With ωB97X-D3(BJ), we obtain for gaseous S2⁺ (doublet, cation of: disulfur) a S-S distance of 1.798 Å.